Calculated properties

Crystal  Symmetry  Case  Method  Remark  Magnetic moment per atom [Bohr magnetons per atom]
Co2PdSiO4  #42  -  PBEsol  -  0.74
CdMnTe2  #8  (001) biaxial strain, ε∥ = +2%, ε⊥ = 0  r²SCAN  -  0.00
YCo2As2  #139  -  PBEsol+SOC  -  0.29
Mo4GaTe4Se4  #216  -  PBEsol  doubtful: the smearing may have much effect on the result  0.05
Ti3Se4  #12  -  HSE06  doubtful  0.13
ZrMn2Zn3  #123  biaxially strained by -3% in the (001) plane  N12  -  0.00
Cs2MgMnAg2S4  #21  -  r²SCAN  -  0.50
V3IrGaTe8  #160  -  PBEsol  -  0.12
VPd6In  P4/mmm  at 5 GPa  rVV10  -  0.06
NaAgCo2O3  #15  -  PBE+U  -  0.00
C30H15IN9  #1  pressure: 2 GPa  r2SCAN+D3(BJ)  doubtful: the cell isn't fully relaxed  0.02
SrMnSn  #129  pressure: 2 GPa  HSE06  -  0.00
AuMnS2  #15  constrained to the AuCoS2 lattice  PBEsol  -  0.50
MnZrO3  R3c  +1.5% biaxial strain in the (0001) plane  MS2  -  0.00
Gd3NbO7  #20  shear strain of +1.5% between the [010] and [100] directions  r²SCAN  -  1.91
CrOCl  -  2D sheet, -1% in-plane uniaxial strain perpendicular to the shortest lattice vector  PBEsol  -  1.00